| crystal | symmetry | theory | remark | In4Sn3O12–In4Hf3O12 mixing energy (P1 endmembers as reference) [meV atom⁻¹] |
|---|---|---|---|---|
| In4Hf2SnO12 (indium hafnium tin oxide) | P1 | hybrid DFT (HSE06) | doubtful: it includes the strain energy of another functional's geometry | 8.023 |